First-principles data

Calculations on Al$_{2}$Ag$_{2}$Se$_{3}$Te [C2] ((001) biaxial strain, ε = -2%) with PET-OMAD-S (machine-learned potential) yield a ΔE vs. the undeformed cell of 4.297 meV atom⁻¹ and an average of the two in-plane principal stresses (tension taken as positive) of -1.320 GPa.

With PET-MAD-S 1.6 (machine-learned potential), we obtain for trigonal BaSi$_{2}$ (shear strain of +5.4% between the [0001] and [1-100] directions) a frequency of the lowest Γ-point optical mode (negative values denote imaginary frequencies) of 110.9 cm⁻¹.

With BEEF-vdW, we obtain for Sn$_{7}$Si$_{3}$ [R3m] a cell volume per atom of 31.9 Å³ per atom.

Calculations on Ga$_{3}$Co$_{2}$Mn [P4/mmm] ((110) biaxial strain, ε = -3.6%) with PET-OMat-S (machine-learned potential) yield a cell volume per atom of 12.0 Å³ per atom.

With r²SCAN, we obtain for GaIn$_{3}$P$_{3}$Sb [Cm] a lattice constant a of 13.94 Å, a b-axis lattice constant of 4.202 Å, a lattice constant c of 7.321 Å, a density ρ of 4.945 g/cm³, an average nearest-neighbour interatomic distance of 2.514 Å and a β (conventional cell) of 99.81 deg.

With r2SCAN+SOC, we obtain for W$_{4}$Ta [I4/mmm] a N(E) within ~0.2 eV of E$_{F}$ of 0.321 states/eV per atom.

Calculations on In$_{3}$Te$_{4}$ [R-3m] (+0.75% [1-100] uniaxial strain) with r2SCAN+D3(BJ) yield a frequency of the lowest Γ-point optical mode (negative values denote imaginary frequencies) of 15.04 cm⁻¹.

Calculations on Mg$_{2}$BaS$_{3}$ [Immm] with SevenNet-l3i5 (machine-learned potential) yield a bulk modulus B of 53 GPa.